Computed values

We ran DFT (r2SCAN) on V_O with added H near the a-ZrO2/a-Al2O3 interface (depth in a-Al2O3 = 0.9 Å, relative to interface 1) (remark: one site in one model; shallow levels aren't counted; the passivant doesn't stay bonded at the defect; a nearby site is lower; a lower state of another sort isn't counted; includes a wider rearrangement of the stack; its depth differs with its charge) and found that its stable charge state q at EF = EV (amorphous ZrO2) is 3 e and its charge state of lowest formation energy at the conduction band minimum of amorphous ZrO2 is 0.00 e.